Calculated properties

SCAN run on tin disulfide (SnS2), two-dimensional (2D) nanosheet, ε_biax = +1% in plane finished: electron affinity χ = 5.2 eV
r2SCAN+D3(BJ) run on carbon dioxide-III in Cmce, no. 64, (010)-plane biaxial strain: +1.5% finished: total energy per atom referenced to zero strain = 0.349 meV/atom, direction-averaged in-plane stress σip (positive for tension) = 0.260 GPa
SOGGA run on ZnBi2O6 in C2, no. 5 finished: calculated band gap = 0.0 eV; vs experimental value: ZnBi2O6 (P42/mnm): band gap = 1.8 eV (approximate, n-type conducting)
PBEsol run on ordered Hg0.5Cd0.5Se0.5Te0.5 in R3m, no. 160 (remark: without LO-TO splitting) finished: top zone-centre optical mode = 175 cm⁻¹